crystal, symmetry, functional, formation energy relative to the convex hull [meV/atom], atomisation energy per atom [eV atom⁻¹], ρ_calc [g/cm3]
C6H5O3N, No. 4, r2SCAN+rVV10, 210, 5.19, 1.69